Mg2Zr2Ti (I4/mmm, tetragonal), Zr_i^{×} center, 65-atom cell
functional: PBEsol
density of states within about 0.4 eV of the Fermi energy: 0.795 states/eV per atom

Zr3NbTa2Au4 (Amm2)
functional: HSE12
mean atomic volume: 18.9 Å^3/atom

Mg2ScSn3, (100) film, about 9 Å thick ({110} on the underlying tetragonal axes)
functional: PBEsol
unit cell dimension a: 4.190 Å
cell parameter along the b axis: 14.35 Å
average nearest-neighbor distance: 3.063 Å
z_max − z_min of the atomic positions: 7.024 Å

Ga2Se5 (I4/m, tetragonal)
functional: HLE17
conduction-band effective mass: 0.33 mₑ

Ag2Cu3Al2 (P3m1, trigonal), In_Al center (site 3 of 4), 6.25% In
functional: r2SCAN
density of states within about 0.4 eV of the Fermi energy: 0.238 states/eV per atom

CoNi (P-3m1, trigonal), (10-11) slab, 4.1 Å film
functional: r2SCAN
net magnetization: 1.38 μB/atom

Ca2MnBr6 (C2/m, monoclinic), two-dimensional structure, 2 layers
functional: HSE12s
calculated band gap: 5.27 eV

Pb2CdTe3 (Immm), neutral Pb vacancy, 30-atom cell, from the pure elements
functional: r2SCAN+rVV10
remark: doubtful: it includes the strain energy of another functional's geometry
E_f: 1.96 eV